Simulation summary

r2SCAN+rVV10 gives Ba6As3O2 in I4/mmm a nearest-neighbour bond length d(Ba–O) of 2.49 Å and a nearest-neighbour bond length d(Ba–As) of 3.39 Å.
r2SCAN+rVV10 predicts that C22H30N12NiO8 in P-1, #2 has a nearest-neighbour bond length d(O–H) of 0.97 Å, a nearest-neighbour bond length d(C–H) of 1.08 Å, a nearest-neighbour bond length d(C–O) of 1.23 Å, a closest N–N contact distance of 1.31 Å, a nearest-neighbour bond length d(C–N) of 1.33 Å and a nearest-neighbour bond length d(Ni–N) of 2.04 Å.
r2SCAN predicts that SmTbO2Te in I4mm, #107 has a nearest-neighbour bond length d(Tb–O) of 2.25 Å, a nearest-neighbour bond length d(Sm–O) of 2.30 Å and a nearest-neighbour bond length d(Sm–Te) of 3.46 Å.
r2SCAN+rVV10 gives C11H14N2O7S in P21, #4 a nearest-neighbour bond length d(H–O) of 0.97 Å, a nearest-neighbour bond length d(H–N) of 1.04 Å, a nearest-neighbour bond length d(C–H) of 1.08 Å, a nearest-neighbour bond length d(C–O) of 1.23 Å, a nearest-neighbour bond length d(C–N) of 1.36 Å and a nearest-neighbour bond length d(O–S) of 1.44 Å.
r2SCAN predicts that WPdB in Cmcm has a closest B–B contact distance of 1.80 Å, a nearest-neighbour bond length d(Pd–B) of 2.27 Å and a nearest-neighbour bond length d(W–B) of 2.30 Å.
r2SCAN predicts that SrSeO3 in P21/c, #14 has a nearest-neighbour bond length d(Se–O) of 1.69 Å and a nearest-neighbour bond length d(Sr–O) of 2.49 Å.
r2SCAN gives PtTi4S8 in C2/m, #12 a nearest-neighbour bond length d(Ti–S) of 2.39 Å and a nearest-neighbour bond length d(Pt–S) of 2.46 Å.
r2SCAN predicts that Y6AgGe2 in P-62m, #189 has a nearest-neighbour bond length d(Y–Ge) of 2.99 Å and a nearest-neighbour bond length d(Y–Ag) of 3.01 Å.